At the r²SCAN level, orthorhombic AmCu3SrRaO7 [No. 25] shows an Am-projected spin moment magnitude from a calculation with spin-orbit coupling of 4.92 Bohr magnetons and a spin contribution to the total magnetic moment with SOC of 0.00 μB per formula unit. At the r2SCAN+rVV10 level, monoclinic GeVTe6 [No. 12] shows a V-projected spin moment magnitude from a calculation with spin-orbit coupling of 1.42 Bohr magnetons. At the r2SCAN+U level, monoclinic NpCaLi2F8 [No. 5] shows a Np-projected spin moment magnitude from a calculation with spin-orbit coupling of 2.49 Bohr magnetons and a spin contribution to the total magnetic moment with SOC of 2.87 μB per formula unit. At the r2SCAN+U level, rhombohedral CrBe2TlF8 [No. 148] shows a Cr-projected spin moment magnitude from a calculation with spin-orbit coupling of 2.42 Bohr magnetons and a spin contribution to the total magnetic moment with SOC of 3.00 μB per formula unit. According to r2SCAN+rVV10, triclinic NpSe4Br6 [No. 2] has a Np-projected spin moment magnitude from a calculation with spin-orbit coupling of 2.80 Bohr magnetons and a spin contribution to the total magnetic moment with SOC of 2.88 μB per formula unit. According to r2SCAN+U, rhombohedral Np3PaK4O12 [No. 148] has a Np-projected spin moment magnitude from a calculation with spin-orbit coupling of 1.63 Bohr magnetons and a spin contribution to the total magnetic moment with SOC of 5.63 μB per formula unit. According to r²SCAN, monoclinic Ga2Pt8Fe [No. 12] has a Fe-projected spin moment magnitude from a calculation with spin-orbit coupling of 3.46 Bohr magnetons and a spin contribution to the total magnetic moment with SOC of 4.02 μB per formula unit. According to r²SCAN, monoclinic PuCa5S6 [No. 12] has a Pu-projected spin moment magnitude from a calculation with spin-orbit coupling of 4.91 Bohr magnetons and a spin contribution to the total magnetic moment with SOC of 5.58 μB per formula unit.